DFT results

Formula & Space group & Method & Result & experiment \\
\hline
CaHg$_3$Ti$_4$O$_{12}$ & R3, no. 146 & r2SCANh & high-frequency dielectric constant ε$_∞$ 6.24; lowest zone-center optical phonon frequency 43 cm^-1; maximum phonon frequency ω$_{max}$ at Γ (with NAC) 774 cm^-1 & - \\
Ba$_2$Zn$_5$O$_7$ & Cmc2$_1$, no. 36 & r²SCAN & high-frequency dielectric constant ε$_∞$ 4.20; lowest zone-center optical phonon frequency 35 cm^-1; maximum phonon frequency ω$_{max}$ at Γ (with NAC) 663 cm^-1; average frequency ω$_{avg}$ of the polar lattice vibrations 194 cm^-1 & - \\
TiV$_2$O$_7$ & C2, no. 5 & r2SCAN+U & high-frequency dielectric constant ε$_∞$ 5.92; frequency of the lowest-lying optical mode -67 cm^-1; maximum phonon frequency ω$_{max}$ at Γ (with NAC) 1073 cm^-1; largest principal refractive index 2.52; largest principal Born effective charge of Ti 9.45 e & - \\
ScNb$_3$O$_6$ & R$\bar{3}$c, no. 167 & r2SCANh & high-frequency dielectric constant ε$_∞$ 8.86; lowest zone-center optical phonon frequency 86 cm^-1; maximum phonon frequency ω$_{max}$ at Γ (with NAC) 737 cm^-1 & - \\
CsLiZrS$_3$ & Cmcm, no. 63 & HSEsol & high-frequency dielectric constant ε$_∞$ 5.48; lowest zone-center optical phonon frequency 45 cm^-1; maximum phonon frequency ω$_{max}$ at Γ (with NAC) 521 cm^-1 & - \\
LiMgScWN4 & Pc & r²SCAN & high-frequency dielectric constant ε$_∞$ 5.77; lowest zone-center optical phonon frequency 89 cm^-1; maximum phonon frequency ω$_{max}$ at Γ (with NAC) 890 cm^-1 & - \\
gadolinium ferrite & R3c, no. 161 & HSE06, on the structure from r2SCAN+U & high-frequency dielectric constant ε$_∞$ 5.08 & - \\
LaGdCuTiO$_6$ & P2$_1$, no. 4 & HSE06, on the structure from r2SCAN+U & high-frequency dielectric constant ε$_∞$ 4.95 & - \\
Ti$_2$Sn$_3$O$_{10}$ & Cmm2, no. 35 & HSE06 & high-frequency dielectric constant ε$_∞$ 4.60; lowest zone-center optical phonon frequency -13 cm^-1; maximum phonon frequency ω$_{max}$ at Γ (with NAC) 797 cm^-1 & - \\
Ga4GeSe4 & I-4 & r2SCANh & high-frequency dielectric constant ε$_∞$ 7.80; lowest zone-center optical phonon frequency 83 cm^-1; maximum phonon frequency ω$_{max}$ at Γ (with NAC) 300 cm^-1 & - \\
Sm$_4$Si$_2$O$_7$Se$_3$ & I4$_1$/amd, no. 141 & r2SCANh & high-frequency dielectric constant ε$_∞$ 5.04; lowest zone-center optical phonon frequency 27 cm^-1; maximum phonon frequency ω$_{max}$ at Γ (with NAC) 1034 cm^-1 & - \\
K$_2$CdSnTeSeS$_2$ & Cc, no. 9 & r2SCANh & high-frequency dielectric constant ε$_∞$ 4.46; lowest zone-center optical phonon frequency 26 cm^-1; maximum phonon frequency ω$_{max}$ at Γ (with NAC) 348 cm^-1 & - \\
Aurivillius-phase CBTi & Cmc2$_1$, no. 36 & HSE06 & high-frequency dielectric constant ε$_∞$ 5.45; lowest zone-center optical phonon frequency 30 cm^-1; maximum phonon frequency ω$_{max}$ at Γ (with NAC) 869 cm^-1 & - \\
MnTiGeO5 & P-1 & HSE06, on the structure from r2SCAN+U & high-frequency dielectric constant ε$_∞$ 4.15 & - \\
Cs$_2$Sc(HPO$_3$)$_2$F & P$\bar{3}$m1, no. 164 & r²SCAN & high-frequency dielectric constant ε$_∞$ 2.57; lowest zone-center optical phonon frequency -87 cm^-1; maximum phonon frequency ω$_{max}$ at Γ (with NAC) 2346 cm^-1 & - \\
W$_5$TeO$_{18}$ & P$\bar{3}$, no. 147 & r2SCAN+U & high-frequency dielectric constant ε$_∞$ 6.40; frequency of the lowest-lying optical mode -182 cm^-1; maximum phonon frequency ω$_{max}$ at Γ (with NAC) 1055 cm^-1; largest principal refractive index 2.54; largest principal Born effective charge of W 11.34 e & - \\
CaMgZn$_2$O$_4$ & Cmc2$_1$, no. 36 & r²SCAN & high-frequency dielectric constant ε$_∞$ 3.52; lowest zone-center optical phonon frequency 89 cm^-1; maximum phonon frequency ω$_{max}$ at Γ (with NAC) 638 cm^-1; average frequency ω$_{avg}$ of the polar lattice vibrations 364 cm^-1 & - \\
Ge$_2$Si & P4$_3$2$_1$2, no. 96 & r2SCANh & high-frequency dielectric constant ε$_∞$ 20.00; lowest zone-center optical phonon frequency 78 cm^-1; maximum phonon frequency ω$_{max}$ at Γ (with NAC) 413 cm^-1 & - \\
SiO2 & Cc & r²SCAN & high-frequency dielectric constant ε$_∞$ 2.14; lowest zone-center optical phonon frequency 45 cm^-1; maximum phonon frequency ω$_{max}$ at Γ (with NAC) 1277 cm^-1; average frequency ω$_{avg}$ of the polar lattice vibrations 540 cm^-1 & SiO2 (amorphous): electronic permittivity = 2.15 (high-frequency dielectric constant) \\
ZnTaNbO$_6$ & P4$_2$nm, no. 102 & HSE06 & high-frequency dielectric constant ε$_∞$ 4.95; lowest zone-center optical phonon frequency -54 cm^-1; maximum phonon frequency ω$_{max}$ at Γ (with NAC) 895 cm^-1 & - \\
CaGe$_3$Se$_4$ & P1, no. 1 & B3LYP & high-frequency dielectric constant ε$_∞$ 9.10; lowest zone-center optical phonon frequency 62 cm^-1; maximum phonon frequency ω$_{max}$ at Γ (with NAC) 226 cm^-1 & - \\
Ca7Si16O39 & R3 & PBEsol & high-frequency dielectric constant ε$_∞$ 2.39; lowest zone-center optical phonon frequency 46 cm^-1; maximum phonon frequency ω$_{max}$ at Γ (with NAC) 1237 cm^-1 & - \\
Sr$_2$AlSiBO$_7$ & P2$_1$, no. 4 & r²SCAN & high-frequency dielectric constant ε$_∞$ 2.87; lowest zone-center optical phonon frequency 90 cm^-1; maximum phonon frequency ω$_{max}$ at Γ (with NAC) 1179 cm^-1 & - \\
RbTlEr$_4$Ta$_2$W$_4$O$_{24}$ & P$\bar{1}$, no. 2 & PBE0 & high-frequency dielectric constant ε$_∞$ 2.71; lowest zone-center optical phonon frequency 24 cm^-1; maximum phonon frequency ω$_{max}$ at Γ (with NAC) 1021 cm^-1 & - \\